| Crystal | Space group | Theory | Result |
|---|---|---|---|
| Cs3Hg2Br5Cl2 | I4/mmm | r2SCAN+rVV10 | NN Hg–Cl separation 2.61 angstrom; NN Hg–Br separation 2.78 angstrom; NN Cs–Cl separation 3.40 angstrom; NN Cs–Br separation 3.68 angstrom |
| monoclinic SbAsSe$_3$ | P2$_1$/m | r2SCAN+rVV10 | NN As–Se separation 2.44 angstrom; NN Sb–Se separation 2.57 angstrom |
| cubic boracite Mg$_3$B$_7$O$_{13}$Cl | - | r2SCAN | NN B–O separation 1.43 angstrom; NN Mg–O separation 2.03 angstrom; NN Mg–Cl separation 3.01 angstrom |
| monoclinic Sc$_6$AgIn$_5$ | P2/m | r2SCAN | NN Sc–Ag separation 3.01 angstrom; NN Sc–In separation 3.02 angstrom |
| tetragonal Ni$_4$Zn$_3$Si | P4/mmm | r2SCAN | NN Ni–Si separation 2.34 angstrom; NN Ni–Zn separation 2.49 angstrom |
| LaPd15Bi4 | P4/mmm | r2SCAN | nearest-neighbour Pd–Pd distance 2.86 angstrom; NN Pd–Bi separation 2.87 angstrom; NN La–Pd separation 2.93 angstrom |
| orthorhombic RbPr$_2$CuS$_4$ | Cmcm | r2SCAN+rVV10 | NN Cu–S separation 2.34 angstrom; NN Pr–S separation 2.79 angstrom; NN Rb–S separation 3.27 angstrom |
| monoclinic PdPt$_2$Br$_6$ | C2/c | r2SCAN+rVV10 | NN Pt–Br separation 2.42 angstrom; NN Pd–Br separation 2.46 angstrom |
| tetragonal Ta$_2$Ru$_3$ | I4/mmm | r2SCAN | NN Ta–Ru separation 2.59 angstrom |
| orthorhombic TlCrO$_4$ | Pnma | r2SCAN | NN Cr–O separation 1.58 angstrom; NN Tl–O separation 2.22 angstrom |
| triclinic Ni$_2$Pt | P1 | r2SCAN | nearest-neighbour Ni–Ni distance 2.50 angstrom; NN Ni–Pt separation 2.51 angstrom |
| orthorhombic ZrAu$_6$In | Pmm2 | r2SCAN | nearest-neighbour Au–Au distance 2.86 angstrom; NN Zr–Au separation 2.90 angstrom; NN Au–In separation 2.94 angstrom |